We ran r2SCAN meta-GGA on Pt6NbTi (P4/mmm, #123) (spin-paired calculation) and found that its formation energy is -0.80 eV per atom.
We ran DFT (PBE) on SnIrCs (P4/nmm, #129) and found that its formation energy is -0.09 eV per atom.
When Fe2USi2 (I4/mmm, #139) (spin-paired calculation) is calculated with r2SCAN meta-GGA, the formation energy is -0.35 eV per atom.
When Sn6Ni2Nb10O (P-62m, #189) (spin-paired calculation) is calculated with r2SCAN meta-GGA, the formation energy is -0.31 eV per atom.
When CoBiO3 (Pnma, #62) (spin-paired calculation) is calculated with r2SCAN+U, the formation energy is -1.19 eV per atom.
We ran r2SCAN meta-GGA on YCsSe2 (P63/mmc, #194) and found that its formation energy is -2.03 eV per atom.
We ran BEEF-vdW on Si2O3Cl2 (P321, #150) and found that its formation energy is -2.27 eV per atom.
We ran r2SCAN+U on scheelite-type CeGeO4 and found that its formation energy is -2.82 eV per atom.